First-principles data

With HSE, we obtain for MgSc₂N (R-3m) a minimum optical phonon frequency ω_min at the Γ point (imaginary modes negative) of 118.8 cm-1.
Calculations on CaZnAsCl (R-3m) with r2SCAN+D3(BJ) yield a cell volume per atom of 22.9 Å³/atom.